DFT results

[PBEsol ΔSCF on HSE06 geometries] amorphous Al2O3/amorphous InGaZn4O7 heterostructure, O atom (bonded to 3 Zn at 1.96 to 2.07 Å and 1 In at 2.15 Å; 2.7 Å from the defect's centre; 2.8 Å into the amorphous InGaZn4O7 from the interface) at an O vacancy (charge 0; 2.2 Å into the amorphous InGaZn4O7 from the interface) in a stack (remark: atoms' shifts narrowly missed their lab check; one small model of the interface): O 1s BE shift vs. the same atom without the defect = -0.04 eV, O 1s core-level shift in the initial-state approximation, with respect to the same atom in the absence of the defect = 0.15 eV, ΔEB^final(O 1s), screening term only, vs. the same atom without the defect = -0.19 eV
[r²SCAN ΔSCF] amorphous In-Ga-Zn oxide (In:Ga:Zn = 1:2:1), O atom (neighbours Ga at 1.84 Å (which has 4 O), Ga at 1.89 Å (4 O), Zn at 2.01 Å (4 O); H at 2.19 Å; 2.19 Å from the defect) at interstitial H (charge -1; as H on metal; nearest metals In at 1.7 Å, Ga at 1.8 Å, Ga at 2.5 Å, Zn at 3.1 Å and Ga at 3.4 Å) (remark: not checked against measurements; a learned potential made the glass; usually not the lowest form at this charge; includes a lasting rearrangement of the glass; without the cell's charged background, about 0.2 eV higher per unit of positive charge): EB(O 1s) − ⟨EB(O 1s, defect-free film)⟩ = -0.47 eV
[PBEsol ΔSCF on r²SCAN geometries] monoclinic ZrO2 (P21/c, #14), Re(Zr) defect, charge +3, atom: O with 1 Re at 1.83 Å and 2 Zr at 2.29 to 2.34 Å, 1.8 Å from the defect (remark: such values missed their lab check): oxygen 1s core-electron binding energy minus its value at the same site in the defect-free lattice = 1.77 eV, O 1s core-level shift with respect to the site-averaged pristine bulk value = 1.55 eV
[PBEsol ΔSCF on r²SCAN geometries] hexagonal La2O3 (P-3m1), Al on La's site next to a vacancy of O, charge 0, on the O site with 4 La at 2.37 to 2.45 Å, atom: O with 1 Al at 1.84 Å and 3 La at 2.49 to 2.57 Å, 1.8 Å from the defect (remark: such values missed their lab check): oxygen 1s core-electron binding energy minus its value at the same site in the defect-free lattice = 0.12 eV, O 1s core-level shift with respect to the site-averaged pristine bulk value = 0.25 eV